First-principles data

rock-salt MgO, copper interstitial (Cu(i)), charge state +1; HSE06 (partly with r2SCAN force constants) + T-matrix (remark: not checked against measurements; the defect's scattering is probably a little low; a weak resonance can come from the cell's size; rough, as an atom is too loosely held to be harmonic); ν_res for phonon scattering: 1.6 THz
Si(111) with one H on each top Si atom, etch step (*Si)SiBr3 → *SiBr + SiBr2(g) (SiBr2 leaving), 1.15 nm² supercell; r2SCAN+rVV10; zero-point correction to the activation barrier: -0.04 eV; zero-point contribution to ΔE_rxn to the separated products: -0.05 eV
amorphous InGaZnO4 generated with a cooling rate of 270 K/ps, O atom (of a hydroxyl; neighbours Zn at 2.08 Å (which has 4 O), In at 2.22 Å (6 O), In at 2.25 Å (6 O); H at 0.971 Å; 0.97 Å from the defect) at interstitial H (charge +1; as a hydroxyl; nearest metals In at 2.7 Å, Zn at 2.8 Å, In at 2.8 Å, In at 3.1 Å and In at 3.1 Å); LAK on r2SCAN geometries (remark: such values missed their lab check; a learned potential made the glass; includes a lasting rearrangement of the glass); NQCC C_Q for ¹⁷O: -6.66 MHz; EFG asymmetry parameter η: 0.12
gas-phase silylation Rh(C2H4)2Cp + SiH4 → Rh(C2H4)2(SiH3) + CpH; transition-state theory with Eckart tunneling on ωB97M-V//ωB97X-D3(BJ) (remark: not checked against measurements; a lower saddle may exist); log10 k_HPL at 100 °C (k in cm³/molecule/s): -33.5; log10 k_HPL at 200 °C (k in cm³/molecule/s): -29.2; log10 k_HPL at 300 °C (k in cm³/molecule/s): -26.4; log10 k_HPL at 400 °C (k in cm³/molecule/s): -24.4
*SiH3SiH2SiH2 → *SiH3SiH2 + *SiH2 on the Si-terminated (110) facet of Mo5Si3; RPBE//rev-vdW-DF2 (remark: a bond is so stretched that an adsorbate may be little more than its pieces); barrier height from the adsorbed reactant to the transition state: 0.58 eV
V_O + S near the interface of a-Al2O3 on a-InGaZn4O7, in the amorphous Al2O3, 0.1 Å away from interface 1; hybrid DFT (HSE06) (remark: one site in one model; a nearby site is lower; a lower state of another sort isn't counted; a lower structure may be missing; the defect moves or rebonds away from this site; its depth differs with its charge; not checked against measurements); dissociation energy for release of a free S atom, defect charge q = +2 in both initial and final states: 2.33 eV; binding energy E_b referenced to an isolated S atom, positive for a bound state, for the Fermi level at the valence band maximum of amorphous InGaZn4O7: 3.98 eV; S binding energy with E_F at midgap of a-InGaZn4O7 (free-atom reference, positive = bound): 2.33 eV
Ge (space group Fd-3m), intrinsic stacking fault on (111), under 2% compressive biaxial strain in the plane, repeated every 46 Å; DFT (r2SCAN) (remark: not checked against measurements; a shift away from the gap comes only from the repetition); calculated narrowing of the energy gap E_g: 0.005 eV; valence-band offset relative to the perfect crystal (positive when the edge is higher): 0.042 eV; conduction band offset relative to the perfect crystal (positive upward): 0.036 eV
the gas-phase dissociation Hf(NH2)3(NMe2)⁺ → Hf(NH2)3⁺ + NMe2; ωB97M-V//ωB97X-D3(BJ) (remark: not checked against measurements); reaction energy for dissociation at 0 K: 2.62 eV
surface reaction NH3* + O* → NH2* + OH* on the Al-terminated (001) surface of θ-CuAl2; optB88-vdW//rev-vdW-DF2 (remark: not checked against measurements); energy change of the surface reaction, each species adsorbed on its own: 0.34 eV
amorphous SiO2 surface with an OH density of 4.1 nm⁻², reaction O-H* + Ru(EtCp)2 → O-Ru(EtCp)* + EtCpH (Ru(EtCp)2 = bis(ethylcyclopentadienyl)ruthenium) at a full inhibitor layer of hexamethyldisilazane (bound by SiMe3(NHSiMe3) + H* → SiC3H9* + SiC3H11N; 2.8 per nm²), less one molecule per cell,, surface cell area 1.45 nm²; ωB97M-V//r2SCAN+rVV10 (remark: not checked against measurements; one patch of a glass that a learned potential made; the slab has a lower form); transition-state energy relative to the separated reactants: 1.75 eV; reaction barrier from the adsorbed state: 2.58 eV; E(adsorbed products) − E(separated reactants): 0.88 eV; reaction energy including product desorption, relative to the separated reactants: 2.05 eV
pristine molybdenum (110) substrate, surface Mo atom (bonded to 10 Mo, and to Cl and Sn of the adsorbate; 0.1 Å above the adsorbate-free surface's top heavy atom; one of 3 alike) beside reacted SnCl4 (split into Sn (on Mo) and 4 × Cl (on Mo)), 0.89 nm⁻² coverage; r2SCAN+rVV10 (remark: other products may be lower); smallest bond length d(Mo–Mo): 2.66 angstrom; maximum Mo–Mo bond length: 3.23 angstrom; Mo–Cl bond length to the adsorbate: 2.53 angstrom; Mo–Sn bond length to the adsorbate: 2.99 angstrom
amorphous HfO2 surface with an OH density of 6.7 nm⁻², reaction O-H* + Hf(NMe2)4 → O-Hf(NMe2)3* + HNMe2 (Hf(NMe2)4 = tetrakis(dimethylamido)hafnium) at a full inhibitor layer of 1,2,4-triazole (bound by triazole + OH* → C2H2N3* + H2O; 4.2 per nm²), less one molecule per cell,, surface cell area 1.19 nm²; HSE06-D3(BJ)//r2SCAN+rVV10 (remark: not checked against measurements; one patch of a glass that a learned potential made); E(adsorbed products) − E(separated reactants): -1.64 eV; reaction energy including product desorption, relative to the separated reactants: -1.37 eV
zinc-blende SiC, tantalum-for-carbon substitution (Ta(C)); DD-RSH-CAM (remark: spin-orbit coupling matters here, and is left out; a less sure level; less sure for a partly filled d or f shell); (3+/+) level relative to the valence band maximum: 0.93 eV; (3+/+) level's depth below the conduction band minimum: 1.51 eV; (+/0) level relative to the valence band maximum: 2.39 eV; donor ionization energy (+/0): 0.05 eV
sinoite (Si2N2O), pair made of the nitrogen vacancy and a fluorine-for-oxygen substitution (V(N)–F(O)), charge -1, spin 1/2, about C1 symmetry, nucleus: Si with 3 N at 1.75 to 1.77 Å and 1 Si at 2.51 Å, 2.51 Å from the atom with the most spin; DD-PBE0 on HSE06 geometries (remark: the isotropic part lacks core polarization); isotropic part of the ²⁹Si hyperfine tensor: -529 MHz; anisotropic ²⁹Si hyperfine constant b (A∥ = a + 2b): -22.8 MHz
substrate-free ZrO2 film with a thickness of 7 cation layers, cut parallel to the (010) plane of the polar Pca21 crystal, uncapped clean surfaces, c-axis polar; PBEsol on r2SCAN+rVV10 geometries (remark: not checked against measurements); E_surf (mean of both faces): 1.78 J m⁻²; energy with respect to the bulk monoclinic (P21/c) phase: 478.4 meV per cation; energy of the parent bulk crystal relative to the bulk monoclinic (P21/c) phase: 52.3 meV per cation; absolute vacuum-level difference between the two surfaces: 0.16 eV
Co(CO)2* on Co/Si-terminated CoSi(100); rev-vdW-DF2; shortest Co-Si distance (adsorbate Co, surface Si): 2.20 angstrom; shortest bond from adsorbate Co to surface Co: 2.44 angstrom; shortest C-Co distance (adsorbate C, surface Co): 1.95 angstrom; d_max(Co-C) within the adsorbate: 1.84 angstrom; d_max(C-O) within the adsorbate: 1.18 angstrom
bond-breaking step that turns adsorbed CH3CH(CH3)CH3 into adsorbed CH3C(CH3)CH3 plus hydrogen adatom on Hf/N-terminated HfN(100); harmonic transition-state theory on rev-vdW-DF2 (remark: this method missed its lab check on barriers; the program warned about an electronic state); log10 k_f(200 °C) in s⁻¹: -1.8; log10 k_f(300 °C) in s⁻¹: 0.7; log10 k_f(400 °C) in s⁻¹: 2.4; log10(k_rev/s⁻¹) at 300 °C, per site at unit coverages: -1.3; log10 of the fraction of gas-phase collisions with the surface that lead to reaction at 300 °C: -11.5
breaking of the Si–N linkage by the OH⁻ ion in water for hydrogen-rich nitride or polysilazane modeled as the SiH2(NH2)-NHSiH3 cluster, 3 added explicit waters, c(etchant) = 1 mol/L, along the associative path; ωB97M-V/SMD//B3LYP-D4 (remark: this method missed its lab check; ωB97M-V's Si-N barriers are far below those from measured etch rates); gas-phase electronic energy component of the Gibbs free energy of activation at 25 °C: -61.6 kJ/mol; implicit solvation term in ΔG‡ (25 °C): 41.5 kJ/mol; contribution of the zero-point energy change to the free energy of activation at 25 °C: 10.6 kJ/mol; thermal enthalpy correction to ΔG‡ (excluding ZPE) at 25 °C: -5.8 kJ/mol; activation entropy term −TΔS‡ at 25 °C: 64.8 kJ/mol
germanium–tungsten neutral-atom pair in isolation, lowest-lying state found, measured from the free-atom dissociation limit; scalar-relativistic MP2 (remark: not checked against measurements; lacks spin-orbit coupling, which matters here); energy relative to the separated atoms at R = 1.8 Å: 1.745 eV; energy relative to the separated atoms at R = 2 Å: -1.721 eV; energy relative to the separated atoms at R = 2.2 Å: -2.954 eV
AlHCl* → AlH* + Cl* on Co(0001); RPBE//rev-vdW-DF2 (remark: this method puts whole depositions too far uphill); energy change of the surface reaction, each species adsorbed on its own: -0.16 eV
single Mg atom on freestanding graphene with a H-terminated four-atom hole (one C and its three neighbours), one H on each of 6 rim atoms; HSE06+rVV10 on r2SCAN+rVV10 geometries (remark: not checked against measurements; assumes that the spin changes freely); through-plane migration barrier across the sheet from the landing site: 1.08 eV
the reaction Ru(C2H5)Cp(CO)2* → Ru(C2H4)Cp(CO)2* + H* on Ru(0001) precovered with 7.5 H per nm², 1.59 nm² cell; r2SCAN+rVV10//rev-vdW-DF2 (remark: the same calculation in rev-vdW-DF2 missed its lab check on clean surfaces' barriers); barrier height from the adsorbed reactant to the transition state: 0.69 eV; transition-state energy referenced to the vapor-phase reactant: -2.38 eV; transition-state destabilisation relative to the clean surface, both energies referenced to the gas (positive = less stable): 0.21 eV
wurtzite GaN alloyed with Mg and Zr at 16.7% and 16.7% of the cation sites, respectively, (0001) film, -2% biaxial strain, one Ga32Mg8Zr8N48 SQS; r2SCAN+rVV10; effective CN of N: 3.9; mean bond length around N: 1.972 angstrom
anatase-type TiO2 doped with 1 Ti-site Ba and 2 O-site F per 8 formula units, stress-free P-42m cell, most stable atomic arrangement found, axes from the ideal anatase unit cell (a ≤ b); PBEsol on r2SCAN+rVV10 geometries (remark: not checked against measurements); ⟨Z*_aa⟩ of Ti: 6.17 e; site-averaged b-axis Born effective charge of titanium: 6.17 e; mean Z*_cc(Ti): 5.63 e; ⟨Z*_aa⟩ of Ba: 2.57 e; site-averaged b-axis Born effective charge of barium: 2.57 e; mean Z*_cc(Ba): 3.20 e